Simulation summary

## Cd4MnS5 (R3m)
r²SCAN results
K_0: 60 GPa

## Gd3ScO6 (Ia-3)
HSE results
theoretical VBM–CBM gap: 4.91 eV

## Er3Co2Ga4 (P-6)
r²SCAN results
enthalpy of formation: -0.54 eV per atom

## LaMo2Si2C (P4/mmm)
r²SCAN results
cell volume per atom: 16.4 Å^3/atom